We ran LDA on Sb_Mo in WMoS4 (P-6m2, No. 187) (substituted fraction x = 1/4) (remark: doubtful: it includes the strain energy of another functional's geometry) and found that its substitution energy is 5.80 eV.

We ran r2SCAN on NbWC2 (P-6m2) and found that its cell parameter a is 3.117 Å and its c lattice constant is 10.47 Å.